First-principles data

a substrate-free ZrO2 film 4 cation layers thick, cut parallel to the (110) plane of the non-polar Pbcn crystal (indexed with a = 5.0 Å, b = 5.6 Å, c = 5.2 Å, coverage of 3 H2O per 39 Å² on each surface) was studied in one-shot HSE06 on r2SCAN+rVV10 orbitals and geometries (remark: not checked against measurements; the Pbcn crystal isn't quite a minimum; it may have no barrier to the lower form; some molecules are loosely bound and turn easily; sensitive to the arrangement of H; only metastable; the k-mesh can miss a band edge), where its electron affinity (from the bulk band edge, mean of both faces) equals 1.75 eV. Within r2SCAN+rVV10, a substrate-free ultrathin HfO2 film (polar orthorhombic Pmn21 parent phase, (011) orientation, 5 cation layers) (indexed on a 3.4 × 5.1 × 3.8 Å cell, with 4 H2O taken up on each face per 43 Å² cell, faces named by its polarization as cut) (remark: this method missed its lab check; the film left that phase as it relaxed, and what it became depends on the search; rough, as the bare film leaves this phase) is found to have an energy change from the bare film (per H2O taken up, negative if favorable) of -1.264 eV. Zn-doped m-Hf0.5Zr0.5O2 (P21/c), 6.25 cat% Zn, with 3.12% compensating O vacancies (zero external stress, random alloy modelled by one Hf15Zr15Zn2O62 SQS) was studied in HSE06 (remark: not checked against measurements), where its mean optical permittivity equals 4.30. Within r²SCAN, an In atom (bonded to 5 O and 1 H; to 6 O without the defect; 2.24 Å from the defect) at an O vacancy holding one H (charge +1; as H on metal; the missing O was bonded to 2 In, 1 Ga and 1 Zn; nearest metals Ga at 1.8 Å, In at 2.2 Å, In at 2.6 Å, Zn at 3.6 Å and Zn at 3.7 Å) in low-density amorphous InGaZnO4 (5.53 g/cm³) (remark: not checked against measurements; a learned potential made the glass; includes a lasting rearrangement of the glass; without the cell's charged background, about 0.2 eV higher per unit of positive charge; with the core hole its sign may differ) is found to have an initial-state In 1s binding-energy shift (relative to its element's mean in the defect-free film) of 0.58 eV and an initial-state In 1s binding-energy shift (relative to the same atom without the defect) of 0.39 eV. polar orthorhombic HfO2 (space group 29) with cation-site Mg at 3.12% and compensating O vacancies on 1.56% of the O sublattice ((111) film, 0% biaxial strain, Hf31MgO63 SQS cell, homogeneous polarization switching via Pbcm with O crossing the cation planes) was studied in r²SCAN (remark: the same calculation in r2SCAN+rVV10 missed its lab check; real films switch at far lower fields), where its intrinsic coercive field from the path's steepest slope (forward) equals 18.7 MV/cm and its intrinsic coercive field from the path's steepest slope (backward) equals 18.0 MV/cm. an isolated pair of neutral K and Rh atoms (lowest electronic state found) was studied in scalar-relativistic r2SCAN, where its energy of the next electron configuration found above the lowest (0.25 Å apart) equals 0.04 eV, its energy of the next electron configuration found above the lowest (0.3 Å apart) equals 1 eV, its energy of the next electron configuration found above the lowest (0.35 Å apart) equals 0.86 eV, its energy of the next electron configuration found above the lowest (0.4 Å apart) equals 0.23 eV, its energy of the next electron configuration found above the lowest (1.8 Å apart) equals 1 eV and its energy of the next electron configuration found above the lowest (2 Å apart) equals 0.21 eV. Within r2SCAN+rVV10 on rescaled rev-vdW-DF2 geometries, Al in place of one Cu atom 3.5 Å below the Al-terminated θ-CuAl2(001) surface (remark: the same calculation in rev-vdW-DF2 missed its lab check on pure metals) is found to have a substitution energy (Al taken from solid Al, Cu returned to solid Cu) of 1.00 eV. The reaction Si-H + NH3 → Si-NH2 + H2 of one molecule with one Si-H bond in amorphous Si44N62H26 (a model of SiN:H at 20 at.% H concentration) (at one 1.48 Å bond selected for a low transition-state energy, attacked Si coordinated by H (1.48 Å) and three N (1.72, 1.73 and 1.75 Å), leaving H by 1 Si) was studied in PBE0-D3(BJ) on r2SCAN+rVV10 geometries (remark: not checked against measurements; the glass is a bond-switching model), where its energy of the molecule beside the bond before it reacts (relative to the free gas and the empty glass) equals 0.22 eV. polar orthorhombic Hf0.5Zr0.5O2 (space group 29) with cation-site Ba at 3.12% and compensating O vacancies on 1.56% of the O sublattice ((001) film, +2% biaxial strain, one Zr16Hf15BaO63 SQS) was studied in r2SCAN+rVV10 (remark: not checked against measurements), where its mean static permittivity (at fixed strain) equals 26.0, its static permittivity normal to the film (at fixed strain) equals 27.2, its mean optical permittivity equals 4.86, its static permittivity along the long axis a (at fixed strain) equals 22.0, its static permittivity along b (at fixed strain) equals 28.8 and its static permittivity along the polar axis c (at fixed strain) equals 27.2. Within r2SCAN+rVV10//rev-vdW-DF2, SiH3CH3(ads) → SiH2CH3(ads) + H(ads) on Ni-terminated δ-Ni2Si(100) (axes b < a < c) (remark: not checked against measurements) is found to have a reaction energy (each species adsorbed separately) of -0.55 eV. Within rev-vdW-DF2//r2SCAN+rVV10, WF6 adsorbed on hydroxylated bixbyite Y2O3(111), with 3.1 bridging OH per nm² (coverage 0.52 per nm², intact) (remark: not checked against measurements; a bond of the surface opens) is found to have an adsorption energy (negative if bound) of -2.95 eV. Within harmonic transition-state theory on optB88-vdW//rev-vdW-DF2, the elementary step SiH3SiH2SiH2* + * → SiH2SiH2* + SiH3* on tetragonal WSi2(112) with Si termination (remark: the same calculation in rev-vdW-DF2 missed its lab check on barriers) is found to have a log10 of the forward rate constant in s⁻¹ (200 °C) of 4.4, a log10 of the forward rate constant in s⁻¹ (300 °C) of 5.8, a log10 of the forward rate constant in s⁻¹ (400 °C) of 6.8 and a log10 of the backward rate constant in s⁻¹ (300 °C, per site at unit coverages) of -2.2. Within r2SCAN+rVV10, the etch step CH3Cl(g) → CH3 (on 1 O) + Cl (on 1 Mg) (CH3Cl breaking its C-Cl bond) on bare MgO(100) (1.41 nm² cell) is found to have a highest occupied level of the slab (before the step, relative to vacuum) of -5.46 eV, a lowest unoccupied level of the slab (before the step, relative to vacuum) of -1.39 eV and a change in the cell's outward dipole (at the transition state, from the surface before the step) of -1.68 e Å. The reaction O-H* + Mo(NtBu)2(NMe2)2 → O-Mo(NtBu)2(NMe2)* + HNMe2 (Mo(NtBu)2(NMe2)2 = bis(tert-butylimido)bis(dimethylamido)molybdenum) at a full inhibitor layer of bis(dimethylamino)dimethylsilane (bound by SiMe2(NMe2)2 + H* → SiC4H12N* + C2H7N; 1.8 per nm²) on amorphous Al2O3 with 7.2 OH per 100 Å² of surface (cell footprint 1.11 nm²) was studied in r2SCAN+rVV10 (remark: not checked against measurements; one patch of a glass that a learned potential made; the slab has a lower form), where its reaction energy (from the separated reactants to the adsorbed products) equals -0.08 eV. Within r²SCAN, Ag on Si's site in diamond cubic Si (Fd-3m) (in its lowest form at each charge) (remark: the spin is unsure) is found to have a transition level above valence band (+1/0) of 0.14 eV, a pressure coefficient of the transition level's height above the valence band (+1/0) of -1 meV/GPa and a pressure coefficient of the transition level's depth below the conduction band (+1/0) of -17 meV/GPa. When Si (Fd-3m) is measured, the defect level above the valence band is 0.34 eV (for Ag, donor, Ag(D) centre). Within r2SCAN+rVV10, rutile TiO2–SiO2 with (001) superlattice ordering (layers alternately 2 and 1 cation planes thick, unstressed cell, SG P21/c) (remark: not checked against measurements) is found to have a mean bond length of Ti of 1.951 Å, a shortest bond of Ti of 1.931 Å, an effective coordination number of Ti of 6, a largest displacement of Ti from its ideal site of 0.03 Å, a mean bond length of Si of 1.789 Å and a shortest bond of Si of 1.773 Å. F in place of one Al atom in the top plane of the Al-terminated Al3Ti(110) surface (F relaxes off the site) was studied in rev-vdW-DF2, where its height of F above the clean surface's top atoms equals 0.62 Å, its displacement of F from the lattice site equals 1.88 Å, its distance from F to the nearest Al equals 1.78 Å, its distance from F to the nearest Ti equals 2.17 Å, its Bader charge of F equals -0.88 e and its largest displacement of a host atom equals 0.17 Å. The reaction Ru(tmm)(CO)3 → Ru(tmm)(CO)3* (between the inhibitors; Ru(tmm)(CO)3 = tricarbonyl(trimethylenemethane)ruthenium) at a full inhibitor layer of trimethylamine (bound by NMe3 → C3H8N* + ½ H2; 3.2 per nm²), less one molecule per cell, on bare Ru(0001) surface (cell footprint 1.57 nm²) was studied in optB88-vdW//r2SCAN+rVV10 (remark: not checked against measurements; the top may be a constrained point on the way into the layer), where its transition-state energy (relative to the separated reactants) equals -0.54 eV and its activation barrier (from the adsorbed state) equals 0.36 eV. one Sn atom on free-standing monolayer h-BN with a six-atom hole (one ring) whose 6 rim atoms each carry one H was studied in r2SCAN+rVV10 (remark: not checked against measurements; assumes that the spin changes freely), where its barrier to pass through the sheet from where it lands equals 1.10 eV. As_N in beta-silicon nitride (3-fold Si-coordinated N site, mean distance 1.74 Å, total magnetic moment 1 μB for q = +1 and 0 μB for q = 0, metastable configuration for q = +1) was studied in HISS + one-dimensional multiphonon theory with HSE06 coupling (remark: one charge is never the lowest (negative U); such values missed their lab check badly, and real capture can be far faster), where its direct multiphonon capture cross-section at 300 K (hole capture at charge 0) equals 3.1e-16 cm². Within rev-vdW-DF2//r2SCAN+rVV10, the reaction MoO2Cl* + H2 → MoHO2* + HCl on TiN(111), with a full layer of O in the places of the next N, and H on one O in three, carrying the product of O-H* + MoO2Cl2 → O-MoO2Cl* + HCl (cell footprint 0.93 nm²) (remark: not checked against measurements; a structure isn't fully relaxed; includes a surface proton's move) is found to have an activation barrier (from the adsorbed state) of 1.42 eV. Ag_W in tungsten mononitride (Pm-3m) (chemical-potential range limited by precipitation of the pure elements or by vacancies forming spontaneously, without other compounds as competing phases) was studied in optB86b-vdW on r2SCAN geometries (remark: not checked against measurements), where its solution energy (W-rich, Ag from bulk Ag) equals 4.59 eV and its solution energy (N-rich, Ag from bulk Ag) equals 3.50 eV. An O atom (bonded to 2 Ga and 1 Zn; 2.83 Å from the defect) at an O vacancy holding two H (charge +2; as one H on metal and a hydroxyl; the missing O was bonded to 3 Ga; nearest metals Ga at 1.8 Å, Ga at 2.4 Å, Ga at 2.8 Å, Ga at 2.9 Å and Ga at 3.1 Å) in a-InGaZnO (In:Ga:Zn = 1:4:1) was studied in LAK on r2SCAN geometries (remark: such values missed their lab check; a learned potential made the glass), where its quadrupole coupling C_Q of ¹⁷O equals 4.88 MHz. A Zn atom (bonded to 5 O at 1.96 to 2.39 Å) in non-crystalline In-Zn oxide of metal composition In:Zn = 1:3 (no defects, quench #2) was studied in HSE06 on r2SCAN geometries (remark: such values missed their lab check; a learned potential made the glass), where its quadrupole coupling C_Q of ⁶⁷Zn equals 21.2 MHz. Within HSE06, C_i in zincblende boron arsenide (net charge: +1, unpaired electrons: 1) (remark: from a small supercell, whose images affect the defect strongly) is found to have a distance from C to B (the nearest B) of 1.43 Å, a stretching force constant between C and B (the nearest B) of 34.3 eV/Å², a distance from C to As (the 2 nearest As) of 1.88 Å and a stretching force constant between C and As (the 2 nearest As) of 14.8 eV/Å². Within r2SCAN-D4//ωB97X-D3(BJ), the gas-phase dissociative electron attachment e⁻ + SiF3(SMe) → SiF3 + SMe⁻ (remark: not checked against measurements) is found to have a thermochemical threshold energy at 0 K of 2.12 eV. CCCCC* → CCC* + C2* on Ir(111) was studied in r2SCAN+rVV10//rev-vdW-DF2 (remark: not checked against measurements), where its reaction energy (each species adsorbed separately) equals 0.11 eV. Within GGA-PBEsol, the band of the Si-N stretch of NH bonded to Al and Si (mixed with the skeletal bend at Si bonded to three C and N; bend of NH bonded to three Al; one mode per cell) at the reacting site after the step N-H* + SiMe3(NMe2) → N-SiMe3* + HNMe2 on AlN(10-10), with one NH2 on each top Al and one H on each top N (0.9 nm² cell) (remark: not checked against measurements; the product may have lower forms; rough, from few k-points) is found to have an infrared intensity (per cell, summed over both in-plane directions) of 5.9 km/mol. Within r²SCAN, As_O in alpha-quartz silica (q = +1) (remark: such values missed their lab check; the ground state's spin is unsure) is found to have an initial-state O 1s binding-energy shift from the perfect crystal (one atom 3.1 Å from the defect's centre) of 1.18 eV, an initial-state O 1s binding-energy shift from the perfect crystal (one atom 3.2 Å from the defect's centre) of 1.17 eV, an initial-state O 1s binding-energy shift from the perfect crystal (one atom 3.3 Å from the defect's centre, the lower in value of 2 sorts there) of 0.99 eV, an initial-state O 1s binding-energy shift from the perfect crystal (one atom 3.3 Å from the defect's centre, the higher in value of 2 sorts there) of 1.06 eV and an initial-state O 1s binding-energy shift from the perfect crystal (one atom 3.5 Å from the defect's centre) of 1.06 eV. the Σ61 (954)[-111] symmetric tilt grain boundary in bcc W was studied in GGA-PBEsol (remark: not checked against measurements), where its work of separation equals 5.86 J/m². Within LAK on r2SCAN geometries, an O atom (bonded to 2 In, 1 Ga and 1 Zn at 1.93 to 2.28 Å) in amorphous In-Ga-Zn oxide (In:Ga:Zn = 2:1:1) (defect-free, quenched sample 4) (remark: such values missed their lab check; a learned potential made the glass) is found to have a quadrupole coupling C_Q of ¹⁷O of 2.45 MHz. Ge_In in bixbyite indium oxide (Ia-3) (In(S6) site, q = +1, without phonon-carrier scattering, n_def = 1e20 cm⁻³) was studied in HSE06 (partly with r2SCAN force constants) + T-matrix and Boltzmann transport (remark: the same calculation in r2SCAN missed its lab check on dopants that give free carriers; the defect's scattering is probably a little low), where its lattice thermal conductivity at 300 K (free paths limited by boundaries to 20 nm) equals 3.64 W/(m K), its lattice thermal conductivity at 300 K (free paths limited by boundaries to 100 nm) equals 5.98 W/(m K) and its lattice thermal conductivity at 300 K (free paths limited by boundaries to 1000 nm) equals 9.90 W/(m K).